Calculated properties

Within r²SCAN, Cl at the coincidence interface of Mo(110) with N-terminated TiN(111) (substituting on the most compressed Mo site, one solute atom per 0.98 nm², matched at 14:13 surface cells, rotated by 0.8°, TiN strained by 0.2% and -2.7%) (remark: not checked against measurements; an idealized interface, with no sites tried inside the TiN) is found to have a segregation energy from a substitutional site in bulk Mo (negative if bound) of -0.92 eV.
W at the Σ11 (332)[1-10] symmetric tilt grain boundary in bcc Mo (replacing Mo at the most compressed boundary site, coverage of one solute atom per 0.93 nm²) was studied in r²SCAN (remark: this method missed its lab check), where its segregation energy from a substitutional site in bulk Mo (negative if bound) equals 0.05 eV.
W segregant at the coincidence interface between Mo(110) and β-Si3N4(0001) (area per solute 1.05 nm², supercell with 15:2 surface cells, rotation angle 19.5°, in-plane strains in Si3N4 of 3.6% and 1.5%) was studied in RPBE (remark: not checked against measurements; an idealized interface, with no sites tried inside the Si3N4), where its segregation energy from a substitutional site in bulk Mo (negative if bound) (most stable site) equals -0.01 eV.
Within r²SCAN, F at the Mo(110)/TaN(0001) coincidence interface with Ta-terminated WC-type TaN (area per solute 1.05 nm², supercell with 15:14 surface cells, rotation angle 0.4°, in-plane strains in TaN of 1.4% and -0.7%) (remark: not checked against measurements; an idealized interface, with no sites tried inside the TaN) is found to have a segregation energy from a substitutional site in bulk Mo (negative if bound) (most stable site) of -1.91 eV.
Within RPBE, P at the coincidence interface of Mo(110) with O-terminated α-quartz SiO2(0001) (one solute atom per 1.19 nm², matched at 17:6 surface cells, rotated by 4.7°, SiO2 strained by -0.9% and -4.3%) (remark: not checked against measurements; an idealized interface, with no sites tried inside the SiO2; the partner has distorted) is found to have a segregation energy from a substitutional site in bulk Mo (negative if bound) (most stable site) of -1.26 eV.